With PBE+U, we obtain for NaLa2VO6 (C2/m) a net magnetic moment μ of 0.0 μ_B/atom.